Calculated properties

K2H6SiO6 (R-3)
functional: PBEsol
formation energy: -1.61 eV per atom

Ta₄Pt (Fmmm)
functional: HSE06
formation energy: -0.28 eV per atom

HfGe (P6₃/mmc)
functional: SevenNet-0 (machine-learned potential)
remark: doubtful: it relaxed to a cell whose proportions differ from the given one's by over 8%
formation energy: -0.58 eV per atom

Ca₂ThTe₂S₂ (Cmmm)
functional: SevenNet-0 (machine-learned potential)
formation energy: -1.72 eV per atom

InBiS₂ (P2/c)
functional: HSE06
remark: doubtful: it includes the strain energy of another functional's geometry
formation energy: -0.44 eV per atom

Ga₃AlSb₂P₂ (Cmm2)
functional: PET-OMAD-S (machine-learned potential)
formation energy: -0.22 eV per atom

Ba₂SrS₃ (Immm)
functional: SOGGA11
formation energy: -1.91 eV per atom

In₂Ga₃P₄Sb (Cm)
functional: PBEsol+D3(BJ)
remark: doubtful: it includes the strain energy of another functional's geometry
formation energy: -0.19 eV per atom

VNi2Al3 (P4/mmm)
functional: optB88-vdW
formation energy: -0.52 eV per atom

AgCuSc₂Se₄ (I4̄2m)
functional: r2SCAN
formation energy: -1.15 eV per atom

MnRu₂Bi (Fm3̄m)
functional: OFR2
formation energy: 0.23 eV per atom

Cu₄Cd₂SiGeS₈ (Pm)
functional: AM05
remark: doubtful: it includes the strain energy of another functional's geometry
formation energy: -0.42 eV per atom

Y₂BiSbSe₆ (Pm)
functional: PBEsol
formation energy: -1.07 eV per atom

InGaP₂O₈ (C2)
functional: r2SCAN+rVV10
formation energy: -2.25 eV per atom

SnPb₂O₄ (P1)
functional: r2SCAN
remark: doubtful: it includes the strain energy of another functional's geometry
formation energy: -1.33 eV per atom

pyrite-type GeN₂
functional: LDA
formation energy: -0.16 eV per atom

Tl₂Pb₂S₃ (C2/m)
functional: LDA
formation energy: -0.48 eV per atom

MgLa2YN (P4/mmm)
functional: AM05
formation energy: -0.36 eV per atom

In₂Al₂PSb₃ (R3m)
functional: PBEsol
formation energy: -0.10 eV per atom

RbK₂LaBr₆ (R3)
functional: r2SCAN+SOC
formation energy: -2.22 eV per atom

Ta₃NbAs₄S₄ (Pm)
functional: HSE06
formation energy: -0.60 eV per atom

Ti₄GaC₂Se (P6̄m2)
functional: AM05
formation energy: -0.97 eV per atom

RuCo₃Ni₂ (P3m1)
functional: r2SCAN
formation energy: 0.10 eV per atom

V₃Cr₄W₅ (Imm2)
functional: HSE06
formation energy: 0.30 eV per atom